First-principles data

## Co4Ni3(100) surface [Immm, no. 71], 4.9 Å film
vdW-DF2 results
density of states within about 0.2 eV of the Fermi energy: 1.265 states/eV per atom
spin polarization P close to the Fermi level: -74.40 %
maximum site-projected spin moment: 1.797 μ_B

## HfZn8(110) surface [I4/mmm, no. 139], 11.7 Å film
SCAN+rVV10 results
density of states within about 0.2 eV of the Fermi energy: 0.368 states/eV per atom

## Mn2Fe3Co2, (110) slab, about 11 Å thick (on the ordered crystal's own axes), with Ni for the outermost Co
WC results
density of states within about 0.2 eV of the Fermi energy: 1.297 states/eV per atom
spin polarization P close to the Fermi level: -0.71 %
maximum site-projected spin moment: 2.583 μ_B

## IrCo(10-11) surface [R-3m, no. 166], 4.5 Å film
DFT-PBEsol results
density of states within about 0.2 eV of the Fermi energy: 1.256 states/eV per atom
spin polarization P close to the Fermi level: -16.20 %
maximum site-projected spin moment: 1.792 μ_B

## PdNi3(10-10) surface [R-3m, no. 166], 5.9 Å film
DFT-r2SCAN results
density of states within about 0.2 eV of the Fermi energy: 0.863 states/eV per atom
spin polarization P close to the Fermi level: -67.04 %
maximum site-projected spin moment: 1.016 μ_B

## LaPtBN(100) surface [P4/nmm, no. 129], 9.5 Å film
rMS-RPBEl results
remark: doubtful
density of states within about 0.2 eV of the Fermi energy: 0.396 states/eV per atom

## Ta3Nb8(001) surface [C2/m, no. 12], 18.6 Å film
HSE12 results
density of states within about 0.2 eV of the Fermi energy: 0.908 states/eV per atom

## SrMg2Au(110) surface [Cmcm, no. 63], 12.3 Å film
BEEF-vdW results
density of states within about 0.2 eV of the Fermi energy: 0.728 states/eV per atom